r2SCAN+rVV10 predicts that P4/nmm ThOS(001) on P-4m2 InGaSb2(001) [zincblende (100)] has a work of separation W<sub>sep</sub> of 0.37 J m⁻², a minimum distance across the interface d<sub>min</sub> of 2.80 Å and an interface dipole Δ of 0.50 eV.
r2SCAN+rVV10 gives CsCl-type ThTe (110)/tetragonal WSi<sub>2</sub> (001) a work of separation W<sub>sep</sub> of 2.66 J m⁻², a minimum distance across the interface d<sub>min</sub> of 2.90 Å and a ΔΦ (ThTe relative to WSi<sub>2</sub>) of -1.98 eV.
r2SCAN+rVV10 predicts that TiN(001) on Mg-ended KMgF3(001) (cubic perovskite structure) (remark: this method failed a lab check: a work of adhesion's change between two substrates) has a work of separation W<sub>sep</sub> of 0.62 J m⁻², a work of adhesion (capped at twice the metal surface energy) of 0.62 J m⁻² and a contact angle of 131 °.
r2SCAN+rVV10 gives tetragonal InGaP<sub>2</sub> (100) [zincblende (110)]/tetragonal CuInS<sub>2</sub> (110) an ideal work of separation of 1.57 J m⁻², a closest atomic contact across the interface of 2.23 Å and an interface dipole Δ of -0.33 eV.
r2SCAN+rVV10 gives CaCu5-type ThIr<sub>5</sub> (0001)/hexagonal AlB<sub>2</sub> (0001) a work of separation W<sub>sep</sub> of 6.12 J m⁻², a minimum distance across the interface d<sub>min</sub> of 2.45 Å and a ΔΦ (ThIr<sub>5</sub> relative to AlB<sub>2</sub>) of 0.98 eV.
r2SCAN+rVV10 gives tetragonal AlGaAs<sub>2</sub> (100) [zincblende (110)]/orthorhombic BaTiO<sub>3</sub> (010) a work of separation W<sub>sep</sub> of 1.65 J m⁻², a minimum distance across the interface d<sub>min</sub> of 1.81 Å and an interface dipole Δ of 1.82 eV.
r2SCAN+rVV10 gives P63/mmc Ti(0001) on Fm-3m ZrO2(110) (remark: this method failed a lab check: work of separation) a work of separation W<sub>sep</sub> of 2.90 J m⁻².
r2SCAN+rVV10 predicts that W (110) deposited on YOF (0001) (remark: this method failed a lab check: a work of adhesion's change between two substrates) has a work of separation W<sub>sep</sub> of 0.61 J m⁻², a work of adhesion (capped at twice the metal surface energy) of 0.61 J m⁻² and a contact angle of 148 °.